DFT-PBE predicts that ZnNb₂Se₆ (No. 136) has a formation energy per atom of -0.49 eV/atom.